First-principles data

| formula | symmetry | case | functional | remark | substitution energy [eV] |
|---|---|---|---|---|---|
| Al2PAs | R3m | Zn substituting for Al (next to 3 As and 1 P), 1 in 16 | DFT-r2SCAN | doubtful: it includes the strain energy of another functional's geometry | 1.43 |
| NaAgSc2Te4 | P4/mmm | I substituting for Te (next to 2 Ag and 4 Sc), 1 in 16 | DFT-PBE | - | 0.27 |
| InGa2N3 | I-4m2 | Si substituting for Ga, under +2% of biaxial strain in the (001) plane (on the ordered crystal's own axes), 1 in 10 | DFT-PBEsol | - | -0.70 |
| HfZrGe2O8 | I-4 | F substituting for O (site 1 of 2), 1 in 16 | SevenNet-0 (machine-learned potential) | - | 0.19 |
| rock salt PbSe | - | substitutional I impurity at the Se site (I_{Se}), 1 of 16 replaced | optB88-vdW | doubtful | -0.10 |
| MnSe | R-3m | substitutional I impurity at the Se site (I_{Se}), 1 of 14 replaced | MACE-MPA-0 (machine-learned potential) | - | 0.96 |
| InVP₂I₂ | P-6m2 | substitutional Se impurity at the I site (Se_{I}), 1 of 8 replaced | PBE+D3(BJ) | - | 0.57 |
| HfZrCN | P3m1 | substitutional Se impurity at the N site (Se_{N}), 1 of 9 replaced | DFT-PBE | doubtful: it includes the strain energy of another functional's geometry | 3.36 |
| SnGe5Si2 | P3m1 | Tl substituting for Sn, 1 in 4 | DFT-r2SCAN | - | 0.72 |
| GeSi5C5Sn | R3 | B substituting for Si (site 2 of 3), 1 in 10 | DFT-PBE | - | 1.34 |
| Au5Sn | R32 | In substituting for Sn, 1 in 4 | DFT-PBE | doubtful | -0.13 |
| SnGe₄SeTe₄ | Cm | substitutional As impurity at the Te site (As_{Te}) (site 4 of 4), 1 of 12 replaced | r2SCAN+rVV10 | - | 0.42 |
| NbWS4 | P-6m2 | Br substituting for S (next to 3 W), 1 in 16 | DFT-r2SCAN | doubtful: it includes the strain energy of another functional's geometry | 1.21 |
| Ni₃CuAl₄ | P4/mmm | substitutional Pt impurity at the Ni site (Pt_{Ni}) (site 2 of 3), 1 of 12 replaced | SevenNet-l3i5 (machine-learned potential) | doubtful: it relaxed to a cell whose proportions differ from the given one's by over 8% | -0.55 |
| In₆P₃SbAs₂ | P31m | substitutional O impurity at the P site (O_{P}), 1 of 9 replaced | DFT-r2SCAN | doubtful: it includes the strain energy of another functional's geometry | -0.56 |
| CuTi₂S₄ | I4₁/amd | substitutional Ga impurity at the Cu site (Ga_{Cu}), 1 of 4 replaced | PET-OMat-S (machine-learned potential) | - | 0.09 |
| KNO₃ | R3m | substitutional Sr impurity at the K site (Sr_{K}), 1 of 7 replaced | DFT-PBE | - | -0.90 |
| ScAl₃C₃ | P6₃/mmc | substitutional Sn impurity at the Al site (Sn_{Al}) (4-fold site), 1 of 24 replaced | DFT-r2SCAN | doubtful | 2.66 |
| 3R-MoSe₂ | R3m | substitutional S impurity at the Se site (S_{Se}) (site 2 of 2), 1 of 24 replaced | r2SCAN+D3(BJ) | - | -0.44 |
| MoW2N3 | R32 | Cl substituting for N, 1 in 12 | PET-MAD-S 1.6 (machine-learned potential) | - | 4.12 |
| SnGeSi | P-3m1 | P substituting for Si, 1 in 8 | PET-OMAD-S (machine-learned potential) | - | 0.31 |
| Cu₂AlGaSe₄ | I-4 | substitutional Bi impurity at the Se site (Bi_{Se}), 1 of 16 replaced | DFT-PBE | - | 2.18 |
| IrS2 | Pa-3 | Ru substituting for Ir, 1 in 8 | DFT-PBE | - | -0.66 |
| SrAuSi₃ | I4mm | substitutional As impurity at the Si site (As_{Si}) (5-fold site), 1 of 15 replaced | DFT-PBEsol | - | 0.06 |
| Zn₂BiNbN₄ | Pm | substitutional Pb impurity at the Bi site (Pb_{Bi}), (010) biaxial strain ε∥ = -0.75% (ordered-cell indexing), 1 of 4 sublattice sites | DFT-PBEsol | - | 0.52 |
| HfNbN₂ | P-3m1 | substitutional Bi impurity at the Nb site (Bi_{Nb}), 1 of 8 replaced | SCAN | doubtful: it includes the strain energy of another functional's geometry | 6.36 |
| Ga₂NP | P3m1 | substitutional O impurity at the N site (O_{N}) (site 1 of 2), 1 of 8 replaced | MACE-MPA-0 (machine-learned potential) | - | -2.26 |
| AgAlSe₂ | I2₁2₁2₁ | substitutional Hg impurity at the Ag site (Hg_{Ag}), (100)-oriented, in-plane biaxial strain of -1.5%, 1 of 8 sites doped | DFT-PBE | - | 1.01 |
| TaSn₂Se₆ | P-3m1 | substitutional Sb impurity at the Sn site (Sb_{Sn}), 1 of 8 replaced | PET-MAD-S 1.6 (machine-learned potential) | doubtful: it includes the strain energy of another functional's geometry | 0.75 |
| Mg₄Se₃S | Pm-3m | substitutional Sb impurity at the S site (Sb_{S}), 1 of 4 replaced | MACE-MPA-0 (machine-learned potential) | - | 2.94 |
| GeSi₃ | R3m | substitutional As impurity at the Ge site (As_{Ge}), 1 of 7 replaced | PET-OMAD-S (machine-learned potential) | - | 0.34 |
| CdCr₂Se₄ | I4₁/amd | substitutional Pb impurity at the Cr site (Pb_{Cr}), 1 of 8 replaced | DFT-r2SCAN | - | 1.68 |